{"compound": "non-crystalline In-Zn oxide of metal composition In:Zn = 5:1", "system": "O atom (neighbours In at 2.11 Å (which has 6 O), In at 2.11 Å (5 O), In at 2.22 Å (5 O), In at 2.46 Å (6 O)), defect-free, quenched sample 4, 1 eV broadening, energy scale calibrated to ZnO's measured peak", "method": "r2SCAN with half a core hole", "remark": "such values missed their lab check; a learned potential made the glass", "onset of the O K-edge absorption (where the cross-section reaches 0.25 Mb) [eV]": 531.14, "centroid of the O K-edge absorption (over 528 to 548 eV) [eV]": 538.07, "peak energy of the O K-edge absorption (1st of 3 peaks) [eV]": 532.9, "peak energy of the O K-edge absorption (2nd of 3 peaks) [eV]": 540.0, "peak energy of the O K-edge absorption (3rd of 3 peaks) [eV]": 545.3}
{"compound": "low-density a-InGaZnO4 (ρ = 5.53 g/cm³)", "system": "O atom (neighbours Ga at 1.79 Å (which has 4 O), Zn at 2.02 Å (4 O), In at 2.10 Å (6 O)), defect-free, quenched sample 8, 1 eV broadening, energy scale calibrated to ZnO's measured peak", "method": "r2SCAN with a full core hole", "remark": "such values missed their lab check; a learned potential made the glass", "onset of the O K-edge absorption (where the cross-section reaches 0.25 Mb) [eV]": 532.14, "centroid of the O K-edge absorption (over 528 to 548 eV) [eV]": 538.53, "peak energy of the O K-edge absorption (1st of 3 peaks) [eV]": 534.2, "peak energy of the O K-edge absorption (2nd of 3 peaks) [eV]": 539.0, "peak energy of the O K-edge absorption (3rd of 3 peaks) [eV]": 545.6}
{"compound": "non-crystalline Ga-Zn oxide of metal composition Ga:Zn = 1:1", "system": "O atom (neighbours Ga at 1.85 Å (which has 4 O), Ga at 1.86 Å (4 O), Zn at 2.10 Å (3 O); 3.36 Å from the defect) at an O vacancy (charge 0; the missing O was bonded to 2 Ga and 1 Zn; nearest metals Ga at 1.6 Å, Zn at 1.7 Å, Ga at 2.8 Å, Zn at 3.0 Å and Ga at 3.2 Å), 1 eV broadening, energy scale calibrated to ZnO's measured peak", "method": "LAK with a full core hole on r2SCAN geometries", "remark": "such values missed their lab check; a learned potential made the glass", "onset of the O K-edge absorption (where the cross-section reaches 0.25 Mb) [eV]": 532.11, "centroid of the O K-edge absorption (over 528 to 548 eV) [eV]": 538.62, "peak energy of the O K-edge absorption (1st of 2 peaks) [eV]": 534.2, "peak energy of the O K-edge absorption (2nd of 2 peaks) [eV]": 547.4}